Simulation summary

| Crystal | Space group | System | Method | Result |
|---|---|---|---|---|
| YO | Fm-3m | - | SevenNet-0 (machine-learned potential) | volume 14.4 Å³ per atom |
| SiNb₂N₃(101̄0) surface | P3̄m1, no. 164 | film 9.9 angstroms in thickness | PET-OMAD-S (machine-learned potential) | surface energy 1.37 J m-2 |
| tantalum disulfide (TaS₂) | R3̄m, no. 166 | - | vdW-DF2 | computed Eg 0.00 eV |
| Mg₅In(101̄0) surface | P6̄2m, no. 189 | film 9.6 angstroms in thickness | revPBE | electron work function 2.89 eV |